Q: What does PBE give for BaBiNaO6Zr (F-43m)?
A: The atomic volume is 15 Å³ per atom.